DFT results

| compound | symmetry | system | functional | remark | result | experimental value |
|---|---|---|---|---|---|---|
| Ba2 O7 V2 | C2/m, #12 | hole carriers | HSE06+SOC | - | Seebeck coefficient (1e+18 cm⁻³ doping, 300 K) 680 uV/K; Seebeck coefficient (1e+19 cm⁻³ doping, 300 K) 482 uV/K; Seebeck coefficient (1e+20 cm⁻³ doping, 300 K) 290 uV/K; Seebeck coefficient (1e+21 cm⁻³ doping, 300 K) 127 uV/K | - |
| Fe2 O5 Sr3 | Immm, #71 | - | r2SCAN+U | - | F_vib(50 K) 48 meV atom⁻¹; F_vib(100 K) 46 meV atom⁻¹; F_vib(200 K) 34 meV atom⁻¹; F_vib(298 K) 13 meV atom⁻¹; F_vib(600 K) -92 meV atom⁻¹; F_vib(1000 K) -289 meV atom⁻¹ | - |
| K2PdS2 | Immm | at 300 K | DFT (r2SCAN) | - | phonon frequency below which 50% of the heat is carried for a grain size of 100 nm 78 cm⁻¹; phonon frequency below which 90% of the heat is carried for a grain size of 100 nm 150 cm⁻¹ | - |
| In1 Na1 S2 | R-3m, #166 | hole carriers | r2SCAN+SOC | - | largest ratio of power factor to scattering time at 300 K 43 ×10¹⁰ W/(m K² s); largest ratio of power factor to scattering time at 600 K 83 ×10¹⁰ W/(m K² s); largest ratio of power factor to scattering time at 900 K 110 ×10¹⁰ W/(m K² s) | - |
| Ba4 Bi3 In1 O12 | Im-3m, #229 | - | DFT (r2SCAN) | has imaginary modes | wavenumber of the most imaginary phonon mode -99 cm⁻¹ | - |
| Ba1 Br2 O6 | C2/c, #15 | conduction electrons | HSE06+SOC | - | largest ratio of power factor to scattering time at 300 K 15 ×10¹⁰ W/(m K² s); largest ratio of power factor to scattering time at 600 K 26 ×10¹⁰ W/(m K² s); largest ratio of power factor to scattering time at 900 K 33 ×10¹⁰ W/(m K² s) | - |
| RhSiTe3 | R-3 | at 600 K | r2SCAN+rVV10 | - | phonon frequency below which 50% of the heat is carried for a grain size of 100 nm 48 cm⁻¹; phonon frequency below which 90% of the heat is carried for a grain size of 100 nm 90 cm⁻¹ | - |
| Bi1 In1 Te3 | P21/m, #11 | conduction electrons | r2SCAN+SOC | The undoped crystal's own electrons and holes change the coefficient by 10 μV/K or more up to 10¹⁸ per cm³ at 300 K, up to 10¹⁹ at 600 K and up to 10²⁰ at 900 K, and the second set's often at heavier doping and lower temperature too. Those values hang on the gap, and on giving electrons and holes the same relaxation time. r2SCAN usually makes a gap too narrow. HSE06 gives these bands a gap of 0.24 eV | Seebeck coefficient (1e+18 cm⁻³ doping, 600 K) -76 uV/K; Seebeck coefficient (1e+19 cm⁻³ doping, 600 K) -110 uV/K; Seebeck coefficient (1e+20 cm⁻³ doping, 600 K) -105 uV/K | - |
| Ca1 O4 Sr3 | Cmmm, #65 | - | DFT (r2SCAN) | - | percentage change in lattice constant a for a volume change of 1% 0.33; per cent change in b-axis length for a unit-cell volume change of 1 per cent 0.34; % change in c per 1% change in cell volume 0.33 | - |
| Ag1 As1 Ba1 | P63/mmc, #194 | - | r2SCAN+rVV10 and r2SCAN | - | position of the strongest infrared absorption band 160 cm⁻¹; highest infrared intensity among the vibrational modes 365 km/mol; total IR intensity 631 km/mol; highest polar LO phonon frequency 184 cm⁻¹ | - |
| Ba2 La1 Mn1 Se5 | Cmc21, #36 | 300 K | r2SCAN+rVV10 | - | ω at 50% κph accumulation 35 cm⁻¹; ω at 90% κph accumulation 79 cm⁻¹ | - |
| Ge1 Mg1 O6 Te1 | P-31c, #163 | - | DFT (r2SCAN) | - | rms thermal displacement of Mg atoms parallel to c at 298 K 0.077 angstrom; u_rms of Mg perpendicular to c at 298 K 0.080 angstrom; rms thermal displacement of Ge atoms parallel to c at 298 K 0.069 angstrom; u_rms of Ge perpendicular to c at 298 K 0.054 angstrom; rms thermal displacement of Te atoms parallel to c at 298 K 0.062 angstrom; u_rms of Te perpendicular to c at 298 K 0.050 angstrom | - |
| As4 Hf1 Ni4 Ti2 | Pm, #6 | hole carriers | HSE06+SOC | - | Seebeck coefficient (1e+18 cm⁻³ doping, 600 K) -1 uV/K; Seebeck coefficient (1e+19 cm⁻³ doping, 600 K) -1 uV/K; Seebeck coefficient (1e+20 cm⁻³ doping, 600 K) 5 uV/K; Seebeck coefficient (1e+21 cm⁻³ doping, 600 K) 35 uV/K | - |
| half-Heusler TiPtGe | F-43m, #216 | - | DFT (r2SCAN) | - | main Raman peak position 248 cm⁻¹; percent of the area under the Raman spectrum due to the strongest band 93; scattering efficiency of the strongest Raman line 8100 ×10⁻⁹ per cm per sr; total Raman efficiency S_tot 8700 ×10⁻⁹ per cm per sr; Tr(ε∞)/3 17.45 | - |
| LiBa2Fe2N3 | C2/c | at 300 K | DFT (r2SCAN) | - | heat-carrier mean free path (median) 28 nm; median speed of heat-carrying phonons 2.3 km s⁻¹; κ-weighted median phonon relaxation time 12 ps | - |
| Cl1 Na1 O4 | Pnma, #62 | - | hybrid DFT (HSE06) | - | electronic contribution to the dielectric constant 2.17; refractive index 1.47; birefringence δ 0.021; sub-bandgap reflectance 0.037; clamped-ion polarisability 5.11 Å³ per formula unit | Cl1 Na1 O4 (Cmcm): refractive index = 1.46 (at 589 nm, single value), size of the birefringence = 0.012 |